Simulation summary

## reaction Rh(EtCp)(CO)2* → Rh(EtCp)(CO)* + CO* on Rh(111)
RPBE//rev-vdW-DF2 results
remark: it probably has a faster way to split
E_a from the adsorbed reactant: 0.10 eV
TS energy vs. gas-phase reactant: -1.25 eV

## Mo(C6H6)2* dissociation into Mo(C6H6)* and C6H6* on Mo(110) with 4.6 preadsorbed NH per nm², in-plane cell area 1.75 nm²
RPBE//rev-vdW-DF2 results
remark: the saddle is mainly another motion than the bond's breaking; the reactant is unbound in this method, so this means little
E_a from the adsorbed reactant: 1.20 eV

## reaction Ru(C2H5)Cp(CO)* → Ru(C2H5)(Cp)* + CO* on Ru(10-15)
RPBE//rev-vdW-DF2 results
remark: the barrier may be far too high, as the path may not begin at the reactant's lowest pose
E_a from the adsorbed reactant: 0.46 eV

## NH3* → NH2* + H* on Ir(111)
r²SCAN+rVV10//rev-vdW-DF2 results
remark: the same calculation in rev-vdW-DF2 missed its lab check
E_a from the adsorbed reactant: 1.41 eV
TS energy vs. gas-phase reactant: -0.07 eV